Simulation summary

We ran RPBE on diffusion of Al along the fcc Rh Σ5 (210)[001] symmetric tilt GB (remark: the same calculation in r2SCAN missed its lab check) and found that its segregation energy relative to the most stable site in bulk Rh (negative = favourable) is -0.27 eV.